DFT results

At the RPBE ΔSCF on r2SCAN+rVV10 geometries level, a C atom (bonded to 3 H and N; one of 2 alike) of intact adsorbed SiMe3(NMe2) on bare TiN (100) substrate (surface coverage 0.86 nm⁻²) (remark: not checked against measurements; the hole is probably overscreened in this small cell) shows a shift in carbon 1s binding energy, after adding the work function of the surface without adsorbate, from that of C bonded to 3 H and one N in N,N-dimethyltrimethylsilylamine vapour of -1.52 eV.
According to rev-vdW-DF2, the elementary step AlHI* + * → AlH* + I* on Cu(111) (remark: this method puts whole depositions too far uphill; an adsorbate has partly split) has a reaction energy relative to isolated adsorbed species, without coadsorbate interactions of -0.03 eV.